formula & symmetry & case & functional & result & observed \\
\hline
KScZr2O6 & P4/mmm & - & PET-OMat-S (machine-learned potential) & volume 13.8 Å³/atom & - \\
CrWN2 & P-6m2 & - & PBEsol & volume 9.1 Å³/atom & - \\
trigonal Mn$_3$Cu$_3$AsSb$_2$ & No. 156 & - & SevenNet-0 (machine-learned potential) & volume 18.2 Å³/atom & - \\
tetragonal Mg$_3$Li$_2$As$_2$Te & No. 123 & - & PET-OMAD-S (machine-learned potential) & elastic constant C44 16.83 GPa & - \\
tetragonal PbRu$_2$SrO$_6$ & No. 123 & under 2 GPa pressure & HSE06 & theoretical band gap 0.00 eV & - \\
monoclinic PtZrS$_4$ & No. 10 & under biaxial strain of +1.5% in the (100) plane, other dimensions fixed & vdW-DF2 & mean electron effective mass 0.47 m_e & - \\
trigonal Al$_2$Cu$_2$Pd$_2$Au$_3$ & No. 156 & - & PBE & density of states within about 0.2 eV of the Fermi level 0.343 states/eV per atom & - \\
hcp Co & P63/mmc & +1.2% biaxial strain in the (0001) plane & r2SCAN & net magnetic moment 1.72 μB/atom & unstrained Co (P63/mmc): saturation moment per atom 1.73 μB (bulk value) \\